Ta3NbO10 (space group Amm2), at 1.5 GPa | PET-MAD-S 1.6 (machine-learned potential) | lowest optical-branch frequency at the BZ center (negative for an imaginary mode): 21.15 cm^-1
ordered Hg0.5Zn0.5S0.75Se0.25 (space group P3m1, no. 156) | Stillinger-Weber (force field) | lowest optical-branch frequency at the BZ center (negative for an imaginary mode): 43.50 cm^-1
CoPdSi4 (space group I41/amd, no. 141) | MACE-MPA-0 (machine-learned potential) | lowest optical-branch frequency at the BZ center (negative for an imaginary mode): 91.97 cm^-1
ordered Ge0.375Si0.625 (space group Cm, no. 8) | DFT (PBEsol) | lowest optical-branch frequency at the BZ center (negative for an imaginary mode): 75.55 cm^-1
CoPtCu2 (space group P2/m) | MACE-MPA-0 (machine-learned potential) | lowest optical-branch frequency at the BZ center (negative for an imaginary mode): 78.12 cm^-1
ZrSSe, sheet | DFT (PBE) | lowest optical-branch frequency at the BZ center (negative for an imaginary mode): 106.8 cm^-1
MoSSe, sheet, +1% biaxial strain in its plane | PET-OMAD-S (machine-learned potential) | lowest optical-branch frequency at the BZ center (negative for an imaginary mode): 129.6 cm^-1
Na2Li2OTe (space group R-3m, no. 166) | DFT (PBE) (remark: doubtful) | lowest optical-branch frequency at the BZ center (negative for an imaginary mode): -239.1 cm^-1
HgTe (space group F-43m), +1.6% uniaxial strain along [001] | DFT (PBEsol) | lowest optical-branch frequency at the BZ center (negative for an imaginary mode): 108.0 cm^-1
MoS2, sheet, -2% uniaxial strain along a shortest lattice vector | DFT (PBE) | lowest optical-branch frequency at the BZ center (negative for an imaginary mode): 276.6 cm^-1
AgCuAl2 (space group P-6m2, no. 187) | EAM (force field) (remark: doubtful: it relaxed to a cell whose proportions differ from the given one's by over 8%) | lowest optical-branch frequency at the BZ center (negative for an imaginary mode): 54.37 cm^-1
Al3NPAs (space group P3m1, no. 156) | SevenNet-l3i5 (machine-learned potential) | lowest optical-branch frequency at the BZ center (negative for an imaginary mode): 42.88 cm^-1